Simulation summary

Q: What does HSE06 give for β-V₂Mg₂O₇ ((001) biaxial strain, ε = -1.5%)?
A: The maximum first-shell O–neighbour separation r_max is 1.801 Å and the strain along the (001) plane normal is 1.808 %.

Task: estimate the HSE06 result for In2W3O12 (space group Pbcn) (+3% biaxial strain in the (001) plane).
Answer: maximum first-shell O–neighbour separation r_max 1.773 Å and strain along the (001) plane normal -2.788 %

Q: What does r2SCAN give for CaCuO2 (space group Cmmm) (+1% uniaxial strain along [001])?
A: The maximum first-shell O–neighbour separation r_max is 1.950 Å and the average lateral strain is -0.068 %.

Q: What does HSE06+D3 give for triclinic C₁₈H₂₄N₂O₄ (space group P1̄, #2) (at a pressure of 2 GPa)?
A: The maximum first-shell O–neighbour separation r_max is 1.277 Å and the change in cell volume is -10.64 %.

Q: What does r2SCAN give for monoclinic MoSr₃O₆ (space group P2₁/c, #14) ((100) biaxial strain, ε = +2%)?
A: The maximum first-shell O–neighbour separation r_max is 1.951 Å and the strain along the (100) plane normal is -1.916 %.

Q: What does r2SCAN+D3(BJ) give for monoclinic RuO₄ (space group C2/c, #15) ((001) biaxial strain, ε = -1%)?
A: The maximum first-shell O–neighbour separation r_max is 1.688 Å and the strain along the (001) plane normal is 0.513 %.

Q: What does r2SCAN give for scrutinyite (PbO₂) (at a pressure of 8 GPa)?
A: The maximum first-shell O–neighbour separation r_max is 2.232 Å and the change in cell volume is -6.448 %.

Q: What does r2SCAN give for monoclinic ordered CuIn₀.₅Al₀.₅O₂ (space group P2/m, #10) ((100) biaxial strain, ε = +1%)?
A: The maximum first-shell O–neighbour separation r_max is 2.180 Å and the strain along the (100) plane normal is -1.027 %.

Task: estimate the r2SCAN result for triclinic Mo₂CuZnO₈ (space group P1̄, #2) (at a pressure of 8 GPa).
Answer: maximum first-shell O–neighbour separation r_max 2.175 Å and change in cell volume -8.555 %

Task: estimate the r2SCAN result for orthorhombic Cu₂Ca₃O₅ (space group Immm, #71) ((010) biaxial strain, ε = -1%).
Answer: maximum first-shell O–neighbour separation r_max 1.923 Å and strain along the (010) plane normal 0.613 %

Q: What does PBEsol give for CuFeO2 (space group C2/m) (+2.4% biaxial strain in the (001) plane)?
A: The maximum first-shell O–neighbour separation r_max is 2.075 Å and the strain along the (001) plane normal is -1.240 %.

Task: estimate the HSE06 result for monoclinic La₄Mg₄N₄SO₃ (space group Cm, #8) ((001) biaxial strain, ε = +4.5%).
Answer: maximum first-shell O–neighbour separation r_max 2.387 Å and strain along the (001) plane normal -6.344 %

Task: estimate the r2SCAN result for orthorhombic Lu₄CO₃ (space group Cmmm, #65).
Answer: maximum first-shell O–neighbour separation r_max 2.414 Å

Q: What does r2SCAN+D3(BJ) give for OF2 (space group Pnma) (at 6 GPa) (remark: doubtful)?
A: The maximum first-shell O–neighbour separation r_max is 1.414 Å.

Task: estimate the HSE06+D3 result for triclinic C₄H₄O₂ (space group P1̄, #2).
Answer: maximum first-shell O–neighbour separation r_max 1.235 Å

Q: What does HSE06 give for B-Ta₂O₅ (space group C2/c, #15) ((100) biaxial strain, ε = +1%)?
A: The maximum first-shell O–neighbour separation r_max is 2.175 Å and the strain along the (100) plane normal is -0.489 %.

Q: What does HSE06 give for orthorhombic Li₂Si₃O₇ (space group Pbcm, #57) (-1.6% uniaxial strain parallel to [100])?
A: The maximum first-shell O–neighbour separation r_max is 1.657 Å and the average lateral strain is 0.409 %.

Task: estimate the HSE06+D3 result for Nb2O5 (space group P-1).
Answer: maximum first-shell O–neighbour separation r_max 2.099 Å

Q: What does r2SCAN give for alpha-Al₂SrO₄ ((100) biaxial strain, ε = -1.5%)?
A: The maximum first-shell O–neighbour separation r_max is 1.769 Å and the strain along the (100) plane normal is 1.139 %.

Q: What does HSE06 give for MgMnMo2O8 (space group P2) (-0.5% biaxial strain in the (010) plane)?
A: The maximum first-shell O–neighbour separation r_max is 2.182 Å and the strain along the (010) plane normal is 0.526 %.

Q: What does r2SCAN give for monoclinic NbCuO₃ (space group P2₁/c, #14) ((001) biaxial strain, ε = +2%)?
A: The maximum first-shell O–neighbour separation r_max is 2.178 Å and the strain along the (001) plane normal is -2.422 %.

Task: estimate the rVV10 result for triclinic C₁₈H₁₀F₃NO₆S₄ (space group P1̄, #2) (at a pressure of 1 GPa).
Answer: maximum first-shell O–neighbour separation r_max 1.466 Å and change in cell volume -5.712 %